Calculated properties

RPBE predicts that diffusion of Ga along the fcc Cu Σ5 (310)[001] symmetric tilt GB (remark: the same calculation in r2SCAN missed its lab check) has an E(substitutional Ga) − E(most stable Ga state there) of 0.00 eV, a ΔE(Ga_Cu–V_Cu) vs. the lowest-energy Ga configuration there of 0.47 eV and a relative energy of the Ga interstitial or interstitialcy, referenced to the most stable Ga state there of 0.28 eV.

RPBE predicts that diffusion of Ga along the fcc Rh Σ5 (310)[001] symmetric tilt GB (remark: the same calculation in r2SCAN missed its lab check) has an E(substitutional Ga) − E(most stable Ga state there) of 0.00 eV, a ΔE(Ga_Rh–V_Rh) vs. the lowest-energy Ga configuration there of 1.12 eV and a relative energy of the Ga interstitial or interstitialcy, referenced to the most stable Ga state there of 0.55 eV.